Computed values

* TaCu2Zn3 in P4/mmm: PBEsol lowest q = 0 optical phonon frequency ν_opt (minus sign if imaginary) 92.25 1/cm
* CaSn₂Se₃ in C2/m: PBEsol (remark: doubtful: it relaxed to a cell whose proportions differ from the given one's by over 8%) lowest q = 0 optical phonon frequency ν_opt (minus sign if imaginary) 58.73 1/cm
* Pd3Ni7 in C2/m: PBEsol lowest q = 0 optical phonon frequency ν_opt (minus sign if imaginary) 97.14 1/cm
* InSn₂Te₄ in I4̄2d: PET-OMat-S (machine-learned potential) lowest q = 0 optical phonon frequency ν_opt (minus sign if imaginary) 22.44 1/cm
* Li₄SSe in P4/mmm: PET-OMat-S+D3(BJ) (machine-learned potential) lowest q = 0 optical phonon frequency ν_opt (minus sign if imaginary) 155.6 1/cm
* NiAgAl3 in R3m: EAM (force field) lowest q = 0 optical phonon frequency ν_opt (minus sign if imaginary) 65.28 1/cm
* LiAg3Cl4 in I-42m: PBEsol lowest q = 0 optical phonon frequency ν_opt (minus sign if imaginary) 14.37 1/cm
* SnAu₂F₈ in P1̄: SevenNet-l3i5+D3(BJ) (machine-learned potential) lowest q = 0 optical phonon frequency ν_opt (minus sign if imaginary) 45.90 1/cm
* Hf₂Co₆B in Fm3̄m: PET-OMat-S (machine-learned potential) lowest q = 0 optical phonon frequency ν_opt (minus sign if imaginary) 90.10 1/cm
* ThCuAsO in P4/nmm: PBEsol lowest q = 0 optical phonon frequency ν_opt (minus sign if imaginary) 78.05 1/cm
* In₃Ga₂Sn₂ in C2/m: PBEsol lowest q = 0 optical phonon frequency ν_opt (minus sign if imaginary) 43.05 1/cm
* ScNi5Al4 in P4/mmm: PET-OMat-S (machine-learned potential) lowest q = 0 optical phonon frequency ν_opt (minus sign if imaginary) 81.33 1/cm
* Y3Co2Zn in P4/mmm: PET-OMat-S (machine-learned potential) lowest q = 0 optical phonon frequency ν_opt (minus sign if imaginary) 57.91 1/cm
* ScTe₂ in Immm: r²SCAN lowest q = 0 optical phonon frequency ν_opt (minus sign if imaginary) 58.72 1/cm
* Y₂Sb in I4/mmm: SevenNet-0 (machine-learned potential) lowest q = 0 optical phonon frequency ν_opt (minus sign if imaginary) 59.75 1/cm
* YTi2Ru3 in P4/mmm: PBEsol lowest q = 0 optical phonon frequency ν_opt (minus sign if imaginary) 88.74 1/cm